According to r2SCAN meta-GGA, LaHg2 (space group P6/mmm) has a magnetic moment of 0.07 μB per atom.
According to r2SCAN+rVV10, LaY3Rh3PtSbTe3 (space group Amm2) has a magnetic moment of 0.00 μB per atom.
According to r2SCAN+U, LiNi4O5 (space group C2/m) has a magnetic moment of 0.00 μB per atom.
According to r2SCAN meta-GGA, TiSi$_2$O$_3$N$_2$ (space group Cmcm) has a magnetic moment of 0.00 μB per atom.